Simulation summary

the aqueous cleavage of the Si-N bond of Si(NH2)2F-NHSiH3 (a cluster model of silicon nitride) by acid hydrolysis with H3O⁺, 2 further explicit waters, etchant at 1 mol/L, associative path by DLPNO-CCSD(T)/CBS//B3LYP-D4 plus ωB97M-V/SMD solvation (remark: this method missed its lab check) -> Gibbs free energy change for forming the third intermediate (adduct) from the isolated reactants at 25 °C -60.9 kJ mol⁻¹, ΔG_TS4 relative to the sum of the isolated reactants (transfer of 2 H, T = 25 °C) -31.5 kJ mol⁻¹, ΔG(INT4) vs. separated reactants (adduct, 25 °C) -107.4 kJ mol⁻¹, free energy of TS5 (Si-N bond breaking) at 25 °C with respect to the separated reactants -90.2 kJ mol⁻¹, ΔG_PC relative to isolated reactants (T = 25 °C) -123.5 kJ mol⁻¹